1. SrAuSi3 (space group I4mm), Pd substituting for Au, under +0.75% of biaxial strain in the (001) plane (on the ordered crystal's own axes), 1 in 9: optB86b-vdW density of states within about 0.4 eV of the Fermi energy 0.273 states/eV per atom
2. palladium nickel silicide PdNiSi<sub>4</sub> (space group R-3m): DFT (PBE) density of states within about 0.4 eV of the Fermi energy 0.315 states/eV per atom
3. Co2Ni2Al3In (space group I4mm): DFT (PBEsol) density of states within about 0.4 eV of the Fermi energy 0.546 states/eV per atom, excess enthalpy over a mechanical mixture of P4/mmm CoNiIn<sub>2</sub> and P4/mmm CoNiAl<sub>2</sub> 45.16 meV atom⁻¹
4. ordered ZrS<sub>1.5</sub>Te<sub>0.5</sub> (space group P3m1), Cl incorporated on the S sublattice (ClS) (site 1 of 3), under +3% of biaxial strain in the (0001) plane (on the ordered crystal's own axes), 1 in 12: PBE+D3(BJ) (remark: doubtful: the average over energy may be far from the value at the Fermi level itself, and can even change the other way) density of states within about 0.4 eV of the Fermi energy 0.493 states/eV per atom
5. barium rhenium oxide BaReO<sub>3</sub> (space group Pm-3m), Bi incorporated on the Re sublattice (BiRe), 25% Bi: WC (remark: doubtful) density of states within about 0.4 eV of the Fermi energy 0.464 states/eV per atom
6. Ti3NbCN3 (space group R3m), neutral Ti vacancy (site 3 of 3), 32-atom cell: DFT (PBEsol) density of states within about 0.4 eV of the Fermi energy 0.341 states/eV per atom
7. Hf5C2N3 (space group C2/m), S substituting for N (site 2 of 2), 1 in 9: DFT (PBE) density of states within about 0.4 eV of the Fermi energy 0.245 states/eV per atom
8. Ti<sub>5</sub>C<sub>2</sub>N<sub>3</sub> (space group R-3m): DFT (PBE) density of states within about 0.4 eV of the Fermi energy 0.322 states/eV per atom
9. Si<sub>5</sub>PC<sub>2</sub> (space group Cm), close pair: DFT (PBE) density of states within about 0.4 eV of the Fermi energy 0.200 states/eV per atom, pair association energy (negative favors association) -0.880 eV
10. C15 HfW<sub>2</sub>, Na incorporated on the Hf sublattice (NaHf), 1 in 8: DFT (PBEsol) density of states within about 0.4 eV of the Fermi energy 0.616 states/eV per atom
11. niobium tungsten sulfide NbWS<sub>4</sub> (space group P-6m2), Cl incorporated on the S sublattice (ClS) (next to 3 Nb), 6.25% Cl: GFN1-xTB (tight binding) density of states within about 0.4 eV of the Fermi energy 0.416 states/eV per atom
12. Zr4Pd2O (space group Fd-3m), N substituting for O, 1 in 4: RPBE density of states within about 0.4 eV of the Fermi energy 0.951 states/eV per atom
13. NbReS<sub>3</sub>Te (space group P3m1): rev-vdW-DF2 (remark: doubtful: the average over energy may be far from the value at the Fermi level itself, and can even change the other way) density of states within about 0.4 eV of the Fermi energy 0.628 states/eV per atom
14. ordered Ta<sub>0.5</sub>Nb<sub>0.5</sub>N (space group Pmm2), C incorporated on the N sublattice (CN) (next to 4 Nb and 2 Ta), 25% C: DFT (r2SCAN) density of states within about 0.4 eV of the Fermi energy 0.325 states/eV per atom
15. CuAl6 (space group C2/m), neutral Al vacancy (next to 10 Al and 2 Cu), 28-atom cell: DFT-LDA density of states within about 0.4 eV of the Fermi energy 0.382 states/eV per atom
16. ordered Zr<sub>0.5</sub>Ti<sub>0.5</sub>N (space group P3m1), neutral N interstitial (N<sub>i</sub>), 36-atom cell: DFT (r2SCAN) density of states within about 0.4 eV of the Fermi energy 0.290 states/eV per atom
17. barium titanium niobium oxide Ba<sub>2</sub>TiNbO<sub>6</sub> (space group Fm-3m): DFT (PBEsol) density of states within about 0.4 eV of the Fermi energy 0.209 states/eV per atom
18. barium tin ruthenium oxide Ba<sub>3</sub>Sn<sub>2</sub>RuO<sub>9</sub> (space group P-3m1): DFT (PBEsol) (remark: doubtful) density of states within about 0.4 eV of the Fermi energy 0.256 states/eV per atom, spin polarization around the Fermi energy -79.43 %, largest local spin magnetic moment μ<sub>spin</sub> 1.348 μB
19. L12 Pd<sub>3</sub>Pt, neutral Pt on the Pd site (PtPd), 32-atom cell: vdW-DF-cx density of states within about 0.4 eV of the Fermi energy 1.536 states/eV per atom
20. Al2B2PN3 (space group Pm): SCAN (remark: doubtful) density of states within about 0.4 eV of the Fermi energy 0.136 states/eV per atom
21. ordered W<sub>0.5</sub>Mo<sub>0.5</sub>Si<sub>2</sub> (space group Cmme), neutral interstitial N (N<sub>i</sub>), 36-atom cell: DFT (r2SCAN) density of states within about 0.4 eV of the Fermi energy 0.136 states/eV per atom
22. Hf<sub>2</sub>ZrCN<sub>2</sub> (space group I4/mmm): DFT (PBE) density of states within about 0.4 eV of the Fermi energy 0.234 states/eV per atom
23. GeCSi<sub>6</sub> (space group R3): PBE+D2 density of states within about 0.4 eV of the Fermi energy 0.150 states/eV per atom
24. Sn<sub>3</sub>Si<sub>5</sub>C<sub>4</sub>Ge<sub>4</sub> (space group P3m1): DFT (r2SCAN) density of states within about 0.4 eV of the Fermi energy 0.133 states/eV per atom
25. intermetallic TiCuAl<sub>4</sub> (space group I4/mmm), Ni incorporated on the Cu sublattice (NiCu), 1 in 4: DFT (PBEsol) (remark: doubtful) density of states within about 0.4 eV of the Fermi energy 0.765 states/eV per atom
26. trirutile Fe<sub>2</sub>TeO<sub>6</sub>, Se incorporated on the Te sublattice (SeTe), 1 in 4: DFT (r2SCAN) (remark: not the ground state) density of states within about 0.4 eV of the Fermi energy 0.071 states/eV per atom, spin polarization around the Fermi energy 3.08 %, net magnetic moment of the simulation cell (spin only) 40 μB, largest local spin magnetic moment μ<sub>spin</sub> 3.964 μB
27. TiVCN (space group R3m), neutral H interstitial, 28-atom cell: DFT (PBE) density of states within about 0.4 eV of the Fermi energy 0.434 states/eV per atom
28. WHfS2Te2 (space group P-6m2), Cl substituting for Te, 1 in 8: PBE+D3(BJ) density of states within about 0.4 eV of the Fermi energy 0.381 states/eV per atom
29. Na3AgIn2 (space group Fd-3m), Cd substituting for Ag, 1 in 4: AM05 density of states within about 0.4 eV of the Fermi energy 0.355 states/eV per atom
30. intermetallic PtCuAl<sub>4</sub> (space group I422): DFT (PBEsol) density of states within about 0.4 eV of the Fermi energy 0.368 states/eV per atom
31. gadolinium sulfide GdS (space group Fm-3m), neutral S interstitial (S<sub>i</sub>), 32-atom cell: DFT (PBEsol) (remark: not the ground state) density of states within about 0.4 eV of the Fermi energy 0.782 states/eV per atom, spin polarization around the Fermi energy -56.37 %, largest local spin magnetic moment μ<sub>spin</sub> 6.737 μB
32. Ti (space group P6/mmm): WC density of states within about 0.4 eV of the Fermi energy 1.127 states/eV per atom